1. beta-TaNO (P21/c), (001) surface, 5.1 Å film: DFT-LDA mean nearest-neighbour distance 1.932 Å, height difference between the highest and lowest nuclei in the film 4.596 Å, shortest interatomic distance 1.902 Å
2. ordered SnS$_{1.5}$Se$_{0.5}$ (P2$_1$/m), nanosheet, 2L: rev-vdW-DF2 cleavage energy 0.29 J/m²
3. molybdite (MoO$_3$), nanosheet, 2L: r2SCAN meta-GGA ionisation energy 8.84 eV [observed: MoO3 (Pnma): ionisation energy 9.5 eV]
4. Sc$_2$AlN$_3$ (scandium aluminum nitride) (Immm), (001) surface plane, 9.2 Å thin film: DFT (PBEsol) ionisation energy 3.34 eV
5. Hf$_5$ZrN$_6$ (hafnium zirconium nitride) (P2/m), C$_\text{N}$ (site 1 of 4), doped with 16.7% carbon: r2SCAN meta-GGA cell parameter a 5.582 Å, b-axis lattice constant 3.211 Å, unit-cell edge length c 7.862 Å, mean dopant–neighbour distance over the 6 closest atoms 2.258 Å, atomic volume change ΔΩ/Ω$_0$ 1.387 %
6. Al$_6$BGaP$_8$ (P1): PET-OMat-S (machine-learned potential) Voigt–Reuss–Hill shear modulus 53.13 GPa, VRH Young's modulus 132.2 GPa, highest Γ-point phonon frequency of the simulation cell 592.7 cm⁻¹, excess enthalpy over a mechanical mixture of Cc GaAl$_3$P$_4$ and Cc BAl$_3$P$_4$ 4.448 meV per atom, polycrystalline Poisson's ratio ν (Hill average) 0.245, Vickers hardness H$_V$ from an empirical formula 8.022 GPa
7. hcp Pb (P63/mmc), (0001) surface, 8.8 Å film: DFT (PBEsol) (remark: doubtful: it includes the strain energy of another functional's geometry) surface energy σ 0.47 J/m² [observed: Pb (Fm-3m): mean surface energy 0.56 J/m² (generally measured just below the melting point)]
8. Cu2WP2Cl2 (Fmm2): r2SCAN+SOC hole effective mass (harmonic mean over directions) 0.797 m_0
9. hexagonal B$_2$Hf: DFT (PBE) density of states within about 0.4 eV of the Fermi energy 0.089 states/eV per atom
10. rock-salt ScN (Fm-3m): revTPSS density of states within about 0.4 eV of the Fermi energy 0.035 states/eV per atom
11. BiSb$_3$Se$_2$Te$_4$ (Cm), nanosheet, 2L: PBE+D3(BJ) electron affinity (EA) 4.37 eV
12. CoRuSi$_3$WZr$_3$ (Pm): DFT (PBE) E$_f$ -0.79 eV atom⁻¹
13. ZrCuSi$_2$ (zirconium copper silicide) (P4/nmm), Zr$_\text{Cu}^{0}$, supercell of 32 atoms: DFT (PBEsol) mean outward NN displacement Δr around the defect 0.128 Å, largest displacement of a host atom 0.234 Å
14. Au2SbAsO8 (C2): DFT (PBEsol) hole effective mass (harmonic mean over directions) 2.175 m_0
15. Bi$_2$ClO$_7$V$_2$ (P1), well-separated dopants: r2SCAN meta-GGA (remark: doubtful) pair interaction energy (negative = attractive) -0.404 eV
16. delta′-NTi$_2$(110) surface (I4$_1$/amd), 7.3 Å thin film: DFT (PBE) calculated electronic band gap 0.00 eV
17. ordered Ga$_{0.5}$Al$_{0.5}$P (P3m1), Vac$_\text{P}^{0}$ (site 6 of 6), 36-atom cell, chemical potentials of the pure elements: DFT (PBEsol) formation enthalpy 3.40 eV
18. rock-salt CaSe (Fm-3m): RPBE calculated direct gap E$_g$,dir 3.256 eV [observed: smallest direct gap 4.9 eV (NaCl structure, 2 K, at X)]
19. ordered Ga$_{1.5}$Al$_{0.5}$O$_3$ (Cm), Vac$_\text{O}^{0}$ (site 4 of 6), 30-atom cell, chemical potentials of the pure elements: vdW-DF-cx (remark: doubtful: it includes the strain energy of another functional's geometry) formation enthalpy 5.04 eV
20. O$_2$Si(110) surface (I$\bar{4}$), 6.3 Å thin film: AM05 ionisation energy 8.16 eV [observed: O2Si (amorphous): ionisation energy 9.4 eV]
21. M-YTaO4 (C2/c): DFT (PBE) average distance between Ta and its 4 nearest neighbours 1.919 Å
22. In2AlNP2 (P3m1): DFT (PBE) calculated electronic gap between occupied and empty levels 0.000 eV
23. Pd(001) surface (Fm$\bar{3}$m), 15.5 Å thin film: PW91 density of states within about 0.2 eV of the Fermi energy 2.146 states/eV per atom
24. KMgAs (potassium magnesium arsenide) (P6$_3$mc), (11$\bar{2}$0) surface plane, 6.7 Å thin film: HSE06@PBE electron affinity (EA) 2.84 eV
25. CSnTi$_2$ MAX phase (P6$_3$/mmc), Ta$_\text{Ti}$, doped with 6.25% tantalum: r2SCAN meta-GGA cell parameter a 3.172 Å, unit-cell edge length c 13.73 Å, mean dopant–neighbour distance over the 3 closest atoms 2.158 Å, atomic volume change ΔΩ/Ω$_0$ 0.273 %
26. ordered Al$_{0.75}$Ga$_{0.25}$H$_3$ (R$\bar{3}$m): DFT (PBE) volume per atom 11.9 Å³ per atom
27. CGeSi$_2$ (Pm): DFT (PBE) E$_f$ 0.28 eV atom⁻¹
28. hexagonal La$_2$O$_3$(11$\bar{2}$0) surface (P$\bar{3}$m1), 9.8 Å thin film: HSE06@PBE ionisation energy 4.97 eV
29. IrSi (iridium silicide), (100) slab, thickness ~8 Å, Al replacing the outermost Si atoms: optB86b-vdW work function 4.67 eV
30. ScIrAs (scandium iridium arsenide) (P$\bar{6}$2m): AM05 density of states within about 0.4 eV of the Fermi energy 0.512 states/eV per atom
31. Hf$_2$Zr$_3$Al intermetallic (R32), Nb$_\text{Hf}$, 1 out of 8: DFT (PBEsol) density of states within about 0.4 eV of the Fermi energy 0.915 states/eV per atom
32. 1T-SnSe2 (P-3m1), sheet, 1 layer: DFT-LDA conduction-band effective mass 0.29 m_0